TiSi2 (Cmcm), interstitial Mn by optB86b-vdW on r²SCAN geometries (remark: not checked against measurements) -> E_sol(Mn) vs. bulk Mn 0.63 eV
aqueous reaction HF + H10F2N4Si4 (SMILES F[Si]1(F)N[SiH2]N[SiH2]N[SiH2]N1) → SiF3(NHSiH2NHSiH2NHSiH2NH2), undissociated molecules at 1 mol/L in pure water, no explicit solvent by ωB97M-V/SMD//B3LYP-D4 (remark: checked against only a few measurements; the continuum hydrates HF too weakly) -> Gibbs free energy of reaction at 25 °C -29.4 kJ mol⁻¹, electronic energy of reaction -66.0 kJ mol⁻¹
α-cristobalite SiO2(101) with 4.9 single silanols per nm², band of the umbrella of CH3 bonded to N (6 modes per cell) at the reacting site before the step O-Mo(NMe2)3* → O-MoH(NMe2)2* + MeN=CH2 (earlier: Mo(NMe2)4 binds at O-H and loses NMe2 as HNMe2), 1.6 nm² cell by PBEsol (remark: not checked against measurements; rough, from few k-points) -> integrated IR absorption intensity per cell, summed over both in-plane polarisations 23 km/mol
aluminium arsenide (F4̄3m, #216), in compression along [100], other stresses relaxed by r2SCAN -> σ_true (compression positive) at compressive strain ε = 24% 9.93 GPa, σ_true (compression positive) at compressive strain ε = 26% 10.1 GPa, σ_true (compression positive) at compressive strain ε = 28% 10.2 GPa, σ_true (compression positive) at compressive strain ε = 30% 10.3 GPa
amorphous CaMgSi2O6, reaction Mg-O + HF → Mg-F + H-O of one molecule with one Mg-O bond, at one 1.92 Å bond picked as typical, with the attacked Mg bonded to 4 O, and the leaving O to 1 Si, 1 Mg and 1 Ca at angles of 128° and 133° to the bond by PBE0-D3(BJ) on r²SCAN+rVV10 geometries (remark: the same calculation in r2SCAN+rVV10 missed its lab check on reaction energies; a learned potential made the glass; other bonds change too; the search is unsure in glasses with a metal; the molecule falls apart with no barrier; the attacked bond doesn't fully break) -> reaction energy relative to the gas-phase molecule and the pristine glass (negative = exothermic) -0.31 eV
a free-standing (010) film of 6 cation layers cut from polar orthorhombic (Pca21) ZrO2, polar axis c, with 2 NH3 taken up on each face per 27 Å² cell by HSE06 on r²SCAN+rVV10 geometries (remark: this method missed its lab check; sensitive to the arrangement of H; the k-mesh can miss a band edge) -> IP (bulk VBM, average of both sides) 5.22 eV
Si(100)-(2×1), with one F on each dimer atom, etch step (*Si)2(*SiF)SiF + CF3(g) → (*Si)2SiF(CF3) + *SiF• (CF3• breaking the Si-Si dimer bond), 1.18 nm² cell by r²SCAN+rVV10 (remark: its k-points omit Γ, so the gap may be too wide) -> energy of the highest occupied state of the initial slab, referenced to vacuum -6.77 eV, E_LUMO − E_vac of the slab before reaction -5.34 eV
monoclinic HfO2 (P21/c), Nb on Hf's site next to Sn on Hf's site, charge -2, spin 1/2, about C1 symmetry, nucleus: O with 1 Nb at 2.04 Å and 2 Hf at 2.07 to 2.13 Å, 2.04 Å from the atom with the most spin by r²SCAN on HSE06 geometries (remark: in a test radical the isotropic part was over 25% off the all-electron value) -> Fermi contact hyperfine coupling a_iso of ¹⁷O -0.70 MHz, ¹⁷O anisotropic hfi parameter (A∥ − a)/2 -3.76 MHz
*CH₂NH₂ → *CHNH₂ + *H on the Al/Ru-terminated RuAl(110) facet by r²SCAN+rVV10//rev-vdW-DF2 (remark: the same calculation in rev-vdW-DF2 missed its lab check; the slab's lower magnetic state isn't used) -> reaction barrier measured from the adsorbed reactant 0.23 eV
bare Pt(111), C atom (in C6H5CoO; bonded to H, 2 C and Co; one of 5 alike) of the adsorbed product of the step CoCp(CO)2 → Co(C5H5)(CO)* + CO*, coverage 0.94 per nm² by PBEsol ΔSCF on r²SCAN+rVV10 geometries (remark: its lab check passed, but had no case like this; not fully relaxed in its magnetic state; the product may have lower forms) -> C 1s BE (vs. EF, one-point calibration to experiment) 284.13 eV
4H-carborundum, Be_Si-P_Si associate, in its lowest form at each charge by HSE06 (remark: not checked against measurements) -> CTL (0/-1) referenced to the valence band edge, cell volume changed hydrostatically by -1.5% 0.764 eV, CTL (0/-1) referenced to the valence band edge, cell volume changed hydrostatically by +1.5% 0.794 eV, (0/-1) charge transition level above the VBM at -2% biaxial strain in the (001) plane 0.715 eV, (0/-1) charge transition level above the VBM at +2% biaxial strain in the (001) plane 0.722 eV, CTL (0/-1) from the valence band edge at -1% strain, [100] uniaxial loading, most favourable orientation 0.724 eV, CTL (0/-1) from the valence band edge at +1% strain, [100] uniaxial loading, most favourable orientation 0.755 eV
the gas-phase protolysis Mo((CH3)3CN)2Cl2 + N2H4 → Mo((CH3)3CN)2(NH2NH)Cl + HCl by ωB97X-D3(BJ) -> r_Mo–N (new bond in product 1) 2.00 angstrom, BO_Mayer(Mo–N) of the new bond in product 1 1.25, Hirshfeld partial charge on the Mo atom of the first product 0.69 e, new H–Cl bond length in the second product 1.28 angstrom, H-Cl Mayer BO (bond formed, product 2) 0.99
dissociation of adsorbed MoOCl₃ into adsorbed MoOCl₂ and Cl on C₂H₅-precovered Mo(110) (3.6 C₂H₅ per nm²), 1.12 nm² cell by harmonic transition-state theory on rev-vdW-DF2 (remark: this method missed its lab check on clean surfaces' barriers; it may split as it lands; the layer rearranges into a higher form than its reference, and a lower one may exist; may be too fast, as any rise to the separated fragments isn't counted; further bonds break past the saddle) -> log10(k1/s⁻¹), forward step, T = 200 °C 11.2, log10(k1/s⁻¹), forward step, T = 300 °C 11.4, log10(k1/s⁻¹), forward step, T = 400 °C 11.6
hydroxylated α-Al₂O₃(0001) with a bridging OH density of 15.3 nm⁻², band of the O-H stretch of OH bonded to two Al (the lower in wavenumber of 2 such; one mode per cell) at the reacting site before the step O-H* + RuCp2 → O-Ru(C5H5)* + CpH, 1.4 nm² cell by PBEsol (remark: such values missed their lab check in r2SCAN+rVV10) -> harmonic normal-mode frequency 3674 cm⁻¹
Ge(110), with one H on each top Ge atom, etch step (*Ge)(*GeH)GeCl2 + Cl(g) → Ge-Cl-Ge, with the radical bridging the two atoms whose bond has parted (Cl• breaking the Ge-Ge chain bond; once the site has reacted with 1 HCl), 1.36 nm² cell by rev-vdW-DF2//r²SCAN+rVV10 (remark: not checked against measurements; other bonds change too; without the halogen atom's spin-orbit coupling) -> reaction energy from the separated reactants to the product -2.51 eV
clean Ir(111) surface, Co atom (bonded to 4 C, and to Ir of the surface) of intact adsorbed dicobalt hexacarbonyl tert-butylacetylene, coverage 0.63 per nm² by RPBE ΔSCF on r²SCAN+rVV10 geometries (remark: its lab check passed, but had no case like this; partly dissociated, with a bond stretched by over 18%; its calibration, in a metal, may not carry over; at best metastable, as a reacted form is lower; less sure for a transition metal in a compound) -> Co 2p3/2 BE (vs. EF, one-point calibration to experiment) 778.76 eV